DFT results

We ran HSE06 on r2SCAN geometries on an O atom (bonded to 1 In and 3 Zn; 2.57 Å from the defect) at an O vacancy (charge 0; the missing O was bonded to 2 In and 1 Zn; nearest metals Zn at 1.7 Å, In at 1.9 Å, In at 2.4 Å, Zn at 2.9 Å and Zn at 3.1 Å) in InGaZnO4 quenched into the amorphous state at 270 K ps⁻¹ (remark: such values missed their lab check; a learned potential made the glass) and found that its quadrupole coupling C_Q of ¹⁷O is -2.90 MHz.